DFT results

Formula & Symmetry & System & Theory & E_vac − E_F [eV] \\
\hline
MgLiBi & F-43m & (110) surface, 11.4 Å film & DFT-PBEsol & 3.30 \\